First-principles data

crystal; space group; case; method; remark; result
clean (110) facet of W; -; "reaction [C4H10O3P]H* + Mo(NtBu)2(NMe2)2 → [C4H10O3P]Mo(NtBu)2(NMe2)* + HNMe2 (Mo(NtBu)2(NMe2)2 = bis(tert-butylimido)bis(dimethylamido)molybdenum) at a full inhibitor layer of butylphosphonic acid (bound by BuPO3H2 → PC4H10O3* + ½ H2; 5.4 per nm²), less one molecule per cell,, 1.48 nm² cell"; optB88-vdW//r2SCAN+rVV10; "not checked against measurements; a product has no bond to the surface, and might desorb; other bonds change too; the reference layer relaxed to a lower form"; reaction energy (from the separated reactants to the separated products) 0.05 eV
gas-phase DEA channel FeI(CO)2 + e⁻ → FeI(CO)⁻ + CO; -; -; CCSD(T)//ωB97X-D3(BJ); not checked against measurements; thermochemical threshold energy at 0 K -0.98 eV
Zn_Nb in the outermost atomic layer of Nb(110); -; -; rev-vdW-DF2; -; "height of Zn above the clean surface's top atoms 0.00 Å; displacement of Zn from the lattice site 0.01 Å; distance from Zn to the nearest Nb 2.80 Å; Bader charge of Zn -0.51 e; largest displacement of a host atom 0.11 Å"
substitutional N on the O site in amorphous Ga-Zn-O (Ga:Zn = 1:2); -; at an O site originally bonded to Ga at 1.83 Å, Ga at 1.85 Å, Zn at 1.99 Å; HSE06 (relaxed in HSE06); "a learned potential made the glass; not checked against measurements, and a related check on crystals missed; one site in one model"; "reaction energy of filling the O vacancy (negative if favourable) (from ½N2, charge 0 when empty and -1 when filled, Fermi level at the conduction band minimum) -0.63 eV; reaction energy of filling the O vacancy (negative if favourable) (from ½N2, charge +2 when empty and -1 when filled, Fermi level at the conduction band minimum) -2.24 eV"
amorphous WO3 with 4.1 OH per nm² (a model of tungsten's native oxide); -; MoF6 adsorbed, 1.46 nm² cell; r2SCAN+rVV10; "not checked against measurements; one patch of a glass that a learned potential made"; molecular adsorption energy (negative if bound) -0.53 eV
amorphous gallium zinc oxide with an atomic Ga:Zn ratio of 2:1; -; "Ga atom (with a share of the trapped electrons; neighbours O at 1.87, 1.87 and 1.98 Å; nearest metal Ga at 2.60 Å; 1.51 Å from the defect) at an O vacancy (charge 0; the missing O was bonded to 2 Ga and 1 Zn; nearest metals Ga at 1.5 Å, Ga at 1.7 Å, Zn at 2.2 Å, Ga at 3.2 Å and Ga at 3.3 Å)"; r2SCAN; "not checked against measurements; a learned potential made the glass; with the core hole its sign may differ"; "initial-state Ga 1s binding-energy shift (relative to its element's mean in the defect-free film) 0.19 eV; initial-state Ga 1s binding-energy shift (relative to the same atom without the defect) 0.14 eV"
gaseous C6H5Cl; -; name: chlorobenzene; CCSD(T)//ωB97X-D3(BJ); "not checked against measurements; the ion is at best metastable"; "adiabatic electron affinity (the anion is much stretched) -0.34 eV; anion vertical detachment energy (the anion is much stretched) 2.27 eV"
Al3Sc (scandium trialuminide); Pm-3m; bound Cl–vacancy pair, with the vacancy on the Al site,, Cl next to 8 Al and 4 Sc, including the vacancy's formation, Cl taken from HCl with release of H2, removed Al referred to the pure element; r2SCAN; not checked against measurements; "solution energy (without zero-point energy) 2.44 eV; solution energy (with zero-point energy) 2.40 eV"